Simulation summary

Task: estimate the r²SCAN result for Na6Li6Mg (space group #191).
Answer: mass density 0.91 g/cm3, E_compound − E_competing phases 100 meV/atom, cohesive energy Ec 1.26 eV per atom and D(EF) 0.52 per eV per atom

Q: What does r²SCAN give for Sr2Sb2O2S3 (space group #5)?
A: The magnetic moment per atom is 0.00 μ_B/atom.

Q: What does r²SCAN give for Co5NbO8 (space group #166)?
A: The max. atomic moment is 2.48 μ_B, the μ_0M_s is 0.16 T, the spin polarization ratio at the Fermi energy (absolute value) is 87 % and the min(E_non-FM) − EFM is -76 meV per magnetic atom.

Q: What does r²SCAN give for Rb2Cu2ZrS4 (space group #132)?
A: The average volume per atom is 24.4 Å³ per atom.

Q: What does r2SCAN+rVV10 give for TlAgTe (space group #11)?
A: The bulk modulus B0 is 31 GPa.

Q: What does r²SCAN give for Ti2VH7 (space group #63)?
A: The ΔEf is -0.35 eV per atom.

Q: What does r2SCANh give for Ra2SnO4 (space group #139)?
A: The magnetic moment per atom is 0.00 μ_B/atom.

Q: What does HSE give for Cu2(CO3)Br2 (space group #5)?
A: The max. atomic moment is 0.69 μ_B and the μ_0M_s is 0.00 T.

Task: estimate the HSE result for LuZrNS2 (space group #129).
Answer: mass density 6.00 g/cm3 and E_compound − E_competing phases 222 meV/atom

Task: estimate the r2SCANh result for BaCd2Sb2 (space group #164).
Answer: ΔEf -0.74 eV per atom

Q: What does r2SCAN+U give for NaZr2VF11 (space group C2/m)?
A: The magnetic moment per atom is 0.00 μ_B/atom.

Q: What does r²SCAN give for Mg2Ni3Si Laves phase?
A: The bulk modulus B0 is 140 GPa.

Task: estimate the r²SCAN result for Y3Co2Si3 (space group #63).
Answer: max. atomic moment 1.16 μ_B, μ_0M_s 0.00 T, spin polarization ratio at the Fermi energy (absolute value) 0.0 % and min(E_non-FM) − EFM -4 meV per magnetic atom

Q: What does r²SCAN give for Lu3Pt5Al6 (space group #71)?
A: The magnetic moment per atom is 0.00 μ_B/atom.

Q: What does GGA-PBE give for SrFe2Si2 (space group I4/mmm)?
A: The calculated band gap Eg is 0.00 eV.

Q: What does RPBE against the same mixture give for NbNiB (space group #63) (compare: mixture)?
A: The energy above the competing-phase mixture (RPBE) is -5 meV/atom.

Q: What does r2SCAN+rVV10 give for KLaTe4 (space group #125)?
A: The magnetic moment per atom is 0.00 μ_B/atom.

Q: What does GGA-PBE give for TaNb2Co2Si3 (space group Cmcm)?
A: The magnetic moment per atom is 0.00 μ_B/atom.

Q: What does r2SCAN+rVV10 give for NaCrTiO4 (space group #11)?
A: The ΔEf is -2.76 eV per atom.

Task: estimate the r²SCAN result for NbFeAs (space group #62).
Answer: ΔEf -0.39 eV per atom

Task: estimate the r²SCAN result for Li4TiO4 (space group Cmcm).
Answer: mass density 2.61 g/cm3, E_compound − E_competing phases -5 meV/atom and cohesive energy Ec 5.07 eV per atom

Task: estimate the r2SCANh result for antifluorite Na2Te.
Answer: ΔEf -1.16 eV per atom
Measurements on it find a formation enthalpy of -84 kcal/mol (298 K).

Task: estimate the r2SCAN+rVV10 result for HoLuS3 (space group #155).
Answer: average volume per atom 24.1 Å³ per atom

Task: estimate the GGA-PBE result for ScMgPt (space group #70).
Answer: mass density 7.30 g/cm3, E_compound − E_competing phases 111 meV/atom, cohesive energy Ec 4.49 eV per atom and D(EF) 0.84 per eV per atom